Computed values

Formula, Case, Method, Remark, ²⁷Al isotropic hyperfine coupling constant [MHz], b(²⁷Al) = (A_∥ − A_iso)/2 [MHz]
aluminium nitride, "Ca_Al–Y_Al, charge +1, spin 1, about Cs symmetry, nucleus: Al with 4 N at 1.86 to 1.90 Å, 1.9 Å from the atom with the most spin, mean of 2 alike", DD-PBE0 on HSE06 geometries, the isotropic part lacks core polarization, -13.5, 0.46